Calculated properties

silicon carbide (SiC) in P63mc, substitutional Sn on the Si site at the C core of the basal 90° Shockley partial dislocation, 4H polytype, Burgers vector 1/3⟨1-100⟩, line along ⟨11-20⟩, glide plane (0001), core structure: glide set, with the single-period reconstruction, one defect per 12.3 Å of line
functional: r²SCAN
remark: not checked against measurements
(0/-2) transition level above the bulk valence band maximum for the defect at the dislocation core: 1.79 eV